First-principles data

- silver (111), 9.4 Å slab: PBE+D3(BJ) surface energy 1.4 J/m² [observed: Ag (Fm-3m): mean surface energy 1.14 J/m² (crystal-vapor)]
- B20 PtAl (110) (P2_13), 3.4 Å slab: DFT (PBEsol) work function 4.6 eV
- Ni3Cu2Al5 (P4/mmm), (110) surface, 6.2 Å film: DFT (PBE) work function 4.7 eV
- titanium monoselenide (10-10) (P6_3/mmc), 11.6 Å slab: DFT (PBE) calculated band gap 0.0 eV
- InGaAlAs3 (Imm2), neutral point defect Vac_Al, 30-atom supercell, elemental reference states: WC (remark: doubtful: it includes the strain energy of another functional's geometry) formation energy 3.7 eV
- cobalt aluminide, (110) film, thickness ≈ 8 Å: RPBE calculated band gap 0.0 eV
- CsYAg8 (010) (C2/m), 9.4 Å slab: DFT-LDA density of states within about 0.2 eV of the Fermi level 0.467 states/eV per atom
- alpha-tantalum (110), 9.3 Å slab: DFT-LDA (remark: doubtful: it includes the strain energy of another functional's geometry) surface energy 2.6 J/m² [observed: Ta (Im-3m): mean surface energy 2.5 J/m² (solid-vapor, at the melting point)]
- Sr2HfTiO6 (I4/m): DFT (PBEsol) formation energy -3.4 eV per atom
- magnesium phosphide (111) (Pn-3m), 3.5 Å slab: HSE06@PBE electron affinity 2.7 eV
- KH2OBr3 (Pc), neutral point defect Vac_Br (site 3 of 3), 28-atom supercell, elemental reference states: DFT (PBEsol) formation energy 1.2 eV
- NiAs-type zirconium monotelluride: DFT (PBE) formation energy -0.9 eV per atom